First-principles data

Calculations on Pt₂Y₂Si₃ (space group Cmcm) with r2SCAN meta-GGA yield a ρλ figure of merit along the worst transport axis of 45.0 ×10⁻¹⁶ Ω m².